Computed values

Co₄PtNi₄ (I4/mmm) by PBEsol+DMFT → largest lasting moment of a d shell in the paramagnet 1.080 μB, largest instantaneous moment of a d shell 1.705 μB, mass enhancement of the quasiparticles 2.503
PtCo₄In (P-6m2) by PBEsol+DMFT → largest lasting moment of a d shell in the paramagnet 1.049 μB, largest instantaneous moment of a d shell 1.691 μB, mass enhancement of the quasiparticles 2.598
BaTiS3 (P4mm) by PBEsol+DMFT → largest lasting moment of a d shell in the paramagnet 0.000 μB, largest instantaneous moment of a d shell 1.471 μB
FeCoB₂ (P1) by PBEsol+DMFT → largest lasting moment of a d shell in the paramagnet 0.563 μB, largest instantaneous moment of a d shell 1.744 μB, mass enhancement of the quasiparticles 1.692
SrNb₂O₅ (Cmmm) by PBEsol+DMFT → largest lasting moment of a d shell in the paramagnet 0.056 μB, largest instantaneous moment of a d shell 1.450 μB, mass enhancement of the quasiparticles 1.107
NbV₃CN₃ (P3m1) by PBEsol+DMFT → largest lasting moment of a d shell in the paramagnet 0.805 μB, largest instantaneous moment of a d shell 1.874 μB, mass enhancement of the quasiparticles 1.758
Ti₂CrCoPt₂Al₂ (Pmmm), uniaxial strain ∥ [100]: -0.75% by PBEsol+DMFT → largest lasting moment of a d shell in the paramagnet 0.516 μB, largest instantaneous moment of a d shell 1.855 μB, mass enhancement of the quasiparticles 1.555
Pb₃ZrTiRuO₉ (Amm2) by PBEsol+DMFT → largest lasting moment of a d shell in the paramagnet 1.508 μB, largest instantaneous moment of a d shell 1.955 μB
ScMnNS (P4/mmm) by PBEsol+DMFT → largest lasting moment of a d shell in the paramagnet 4.105 μB, largest instantaneous moment of a d shell 4.190 μB
Mn₄Ru₃Al (Immm) by PBEsol+DMFT → largest lasting moment of a d shell in the paramagnet 2.382 μB, largest instantaneous moment of a d shell 2.925 μB
ZrRuCo₄ (F-43m), -2% equibiaxial strain in (001) by PBEsol+DMFT → largest lasting moment of a d shell in the paramagnet 0.524 μB, largest instantaneous moment of a d shell 1.555 μB, mass enhancement of the quasiparticles 1.718
YCrFeCoC (Pmmm), -3% equibiaxial strain in (001) by PBEsol+DMFT → largest lasting moment of a d shell in the paramagnet 1.338 μB, largest instantaneous moment of a d shell 2.300 μB, mass enhancement of the quasiparticles 2.276
Sc₃CoCu₂ (P4/mmm), in the unit cell of Sc₃CoAu₂ by PBEsol+DMFT → largest lasting moment of a d shell in the paramagnet 0.355 μB, largest instantaneous moment of a d shell 1.458 μB, mass enhancement of the quasiparticles 1.296
HfCr₂C₂ (R-3m) by PBEsol+DMFT → largest lasting moment of a d shell in the paramagnet 0.529 μB, largest instantaneous moment of a d shell 2.023 μB, mass enhancement of the quasiparticles 1.508
Ni₃Sb₄ (C2/m) by PBEsol+DMFT → largest lasting moment of a d shell in the paramagnet 0.058 μB, largest instantaneous moment of a d shell 0.965 μB, mass enhancement of the quasiparticles 1.183
MnCo₃ (P6₃/mmc) by PBEsol+DMFT → largest lasting moment of a d shell in the paramagnet 1.171 μB, largest instantaneous moment of a d shell 2.354 μB, mass enhancement of the quasiparticles 1.916